Task: estimate the a learned potential result for amorphous 50.5Al₂O₃–19.3Y₂O₃–13.8Ta₂O₅–16.5SiO₂ (mol%).
Answer: density 4.385 g/cm^3, atomic number density 78.83 atoms/nm³ and average cation CN 5.058

Q: What does r2SCAN with HSE06's shift give for amorphous 61SnO₂–22In₂O₃–17.1ZnO (mol%) (remark: a learned potential made the glass)?
A: The optical constant n at 633 nm is 2.109.

Task: estimate the r2SCAN+rVV10 result for amorphous 87.6HfO₂–12.4Ta₂O₅ (mol%) (remark: a learned potential made the glass).
Answer: density 9.017 g/cm^3, E-modulus 132 GPa, mean coordination of the cations 6.34, average distance between bonded atoms 2.083 angstrom and formation energy relative to the pure elements -3.55 eV per atom

Task: estimate the r2SCAN with HSE06's shift result for a-Si₄₄Te₃₈Se₁₈ (remark: a learned potential made the glass; this method failed a lab check: Tauc gap, between like materials).
Answer: theoretical optical band gap (Tauc) 1.37 eV

Q: What does r2SCAN give for amorphous 71.8HfO₂–10.5La₂O₃–17.7TiO₂ (mol%) (remark: a learned potential made the glass)?
A: The total dielectric constant (electronic + ionic) is 22.0.

Q: What does r2SCAN+rVV10 give for a-Sb₂₉Ge₆Te₄₅Se₂₀ (remark: a learned potential made the glass)?
A: The density is 5.556 g/cm^3, the E-modulus is 18.8 GPa, the mean coordination number ⟨r⟩ is 2.58, the average distance between bonded atoms is 2.763 angstrom and the formation energy relative to the pure elements is -0.0463 eV per atom.

Q: What does r2SCAN give for a-Ge₂₆Ga₁₁Te₆₃ (remark: a learned potential made the glass)?
A: The total dielectric constant (electronic + ionic) is 23.1.

Task: estimate the r2SCAN+rVV10 result for amorphous 63.9In₂O₃–36.1SiO₂ (mol%) (remark: a learned potential made the glass).
Answer: density 5.962 g/cm^3, E-modulus 94.3 GPa, mean coordination of the cations 5.27, average distance between bonded atoms 2.069 angstrom and formation energy relative to the pure elements -2.07 eV per atom

Q: What does r2SCAN+rVV10 give for a-Ge₂₆As₁₅Se₅₉ (remark: a learned potential made the glass)?
A: The density is 4.295 g/cm^3, the E-modulus is 17.3 GPa, the mean coordination number ⟨r⟩ is 2.66, the average distance between bonded atoms is 2.401 angstrom and the formation energy relative to the pure elements is -0.144 eV per atom.

Q: What does r2SCAN give for amorphous 56.2Ta₂O₅–34.3La₂O₃–9.5HfO₂ (mol%) (remark: a learned potential made the glass)?
A: The total dielectric constant (electronic + ionic) is 20.1.

Task: estimate the r2SCAN with HSE06's shift result for amorphous 67.8HfO₂–23ZrO₂–9.3La₂O₃ (mol%) (remark: a learned potential made the glass).
Answer: theoretical optical band gap (Tauc) 5.30 eV and optical constant n at 633 nm 2.106

Q: What does r2SCAN give for a-Si₂₄Ge₁₆S₄₄Se₁₆ (remark: a learned potential made the glass)?
A: The total dielectric constant (electronic + ionic) is 9.00.